First-principles data

Compound & Symmetry & Method & N(E) within ~0.4 eV of EF [states/eV per atom] \\
\hline
In6Al2N7As & Cm & PBE & 0.059 \\